Calculated properties

* tetragonal hafnium zirconium nitride Hf$_3$Zr$_2$N$_5$ [I4/mmm], substitutional B on the N site (B$_{\mathrm{N}}$) (next to 1 Hf and 5 Zr), 1-in-25 replacement: r2SCAN cell parameter a 3.224 Å, cell parameter along the c axis 22.84 Å, mean dopant-site bond length (CN = 6) 2.280 Å, volume change per atom 0.806 %
* trigonal AgAlS$_2$ (silver aluminum sulfide) [P3m1], substitutional Ga on the Ag site (Ga$_{\mathrm{Ag}}$), 1-in-9 replacement: HSE06 cell parameter a 3.525 Å, cell parameter along the c axis 6.913 Å, mean dopant-site bond length (CN = 4) 2.759 Å, volume change per atom 1.111 %